DFT results

[rev-vdW-DF2] cyclo[CH(SiH)CHCHCHCH] adsorbed on Si-terminated hexagonal MoSi2(10-11): net Bader charge on the adsorbate = -1.17 e, work function change on adsorption (one adsorbate per 1.07 nm²) = -0.61 eV, highest harmonic wavenumber of the adsorbate = 3109 cm-1
[r2SCAN+rVV10] slab of Si(001) with an otherwise unterminated 2×1 surface, band of the Si-Si stretch of SiH2 bonded to two Si (mixed with the motion of the slab's own bonds; the lower in wavenumber of 2 such; one mode per cell) at the reacting site before the step SiH2* → Si* + H2(g) (bridging the two atoms of one dimer (Si and Si)), cell area 2.4 nm² (remark: not checked against measurements; this method's intensities are noisy on Si and Ge, and weak ones by twofold or more; less sure, as it couples to atoms that were held): infrared intensity (per cell, field normal to the surface) = 0.0 km/mol